First-principles data

r2SCAN predicts that Ca2VN3 in C2/c (temperature: 300, grain: 20) has a lattice thermal conductivity in its best direction at 300 K by the Boltzmann equation in r2SCAN of 3.64 W/(m K), a mean lattice thermal conductivity with one isotope of each element at 300 K by the Boltzmann equation in r2SCAN of 3.49 W/(m K), a share of the heat-carrying phonons' scattering that is by four-phonon collisions at 300 K by the Boltzmann equation in r2SCAN of 6 % and a free path beyond which half of the heat is carried at 300 K by the Boltzmann equation in r2SCAN of 14.8 nm.